First-principles data

compound; symmetry; system; theory; calculated Eg [eV]
tetragonal LaYAl2O6; I-42m; +0.8% isotropic strain within the (001) plane; HSE06@PBE; 5.53
cadmium(II) chloride (CdCl2); -; free-standing 2D crystal, in-plane uniaxial ε = +3%, ⊥ shortest lattice translation, other dimensions kept constant; DFT-PBE; 3.78